Calculated properties

near-interfacial V_O defect with one S atom added, a-SiO₂ on a-InGaZnO₄, 6.4 Å into the amorphous InGaZnO4 from interface 1 by HISS (remark: one site in one model; one charge is only metastable; the glass itself may hold the carrier; includes a wider rearrangement of the stack; the same calculation in HSE06 missed its lab check) => (+2/+1) charge transition level above the a-InGaZnO₄ VBM 3.60 eV
N on O's site with added H near the interface of amorphous Al2O3 on amorphous InGaZnO4, 2.7 Å into the amorphous InGaZnO4 from interface 2 by HSE (remark: one site in one model; a metastable level; the passivant doesn't stay bonded at the defect; includes a wider rearrangement of the stack; an unsure charge correction; its depth differs with its charge; this method missed its lab check) => (+4/+3) charge transition level above the a-InGaZnO₄ VBM 1.53 eV